Calculated properties

| Formula | Theory | Remark | Activation energy from the adsorbed reactant [eV] |
|---|---|---|---|
| CH₂C(O)CHCHCH* dissociation to CH₂C(O)CHCCH* + H* at the (110) surface of molybdenum | rev-vdW-DF2 | this method missed its lab check | 0.59 |